Computed values

crystal & symmetry & method & remark & crystal density [g/cm^3] \\
\hline
CuCrTeO6 & #102 & DFT-r2SCAN & - & 6.07 \\
Rb3CoF6 & #12 & r2SCAN+U & - & 3.91 \\
SrNp(PO4)2 & #64 & DFT-r2SCAN & - & 5.45 \\
Sr2Pd3PtAs4 & #115 & DFT-r2SCAN & - & 8.21 \\
Sr2RuPdN & #123 & DFT-r2SCAN & elastically unstable & 6.14 \\
Ba2HoTaO6 & I4/m & DFT-r2SCAN & - & 7.94 \\
CaRh2GaSn & P4/nmm & DFT-r2SCAN & - & 7.31 \\
Ti2VPt & #40 & DFT-r2SCAN & - & 9.35 \\
Sr6AsP2 & #58 & r2SCAN+rVV10 & - & 3.10 \\
La2ZnSnO6 & R-3 & DFT-r2SCAN & - & 7.10 \\
NiAgAu4 & #123 & DFT-r2SCAN & - & 16.2 \\
Y3MnFe8 & #160 & DFT-r2SCAN & - & 6.74 \\